First-principles data

DFT (r2SCAN) run on NbCrC [P4/nmm] finished: cell volume per atom = 11.5 Å³/atom